Calculated properties

We ran r²SCAN on TbAsO4 (terbium(III) arsenate) in I4_1/amd, no. 141 (calculated at 600 K) and found that its lattice thermal conductivity (a) is 5.0 W/(m K), its lattice thermal conductivity (b) is 5.0 W/(m K) and its lattice thermal conductivity (c) is 6.4 W/(m K).
When holes in Ag3PO4 (silver(I) phosphate) in C2/c, no. 15 is calculated with HSE06 + SOC, the Seebeck coefficient at 900 K (doping 1e+18 per cm³) is 740 μV/K, the Seebeck coefficient at 900 K (doping 1e+19 per cm³) is 542 μV/K, the Seebeck coefficient at 900 K (doping 1e+20 per cm³) is 344 μV/K and the Seebeck coefficient at 900 K (doping 1e+21 per cm³) is 150 μV/K.
When conduction-band electrons in AgSbS in Pnma, no. 62 is calculated with HSE06 + SOC, the Seebeck coefficient at 600 K (doping 1e+18 per cm³) is -585 μV/K, the Seebeck coefficient at 600 K (doping 1e+19 per cm³) is -392 μV/K, the Seebeck coefficient at 600 K (doping 1e+20 per cm³) is -197 μV/K and the Seebeck coefficient at 600 K (doping 1e+21 per cm³) is -45 μV/K.
When CdS in P63mc is calculated with r²SCAN+rVV10 and r²SCAN, the elastic constant (C11) is 86.0 GPa, the elastic constant (C12) is 55.9 GPa, the elastic constant (C13) is 47.5 GPa, the elastic constant (C33) is 95.0 GPa and the elastic constant (C44) is 13.8 GPa.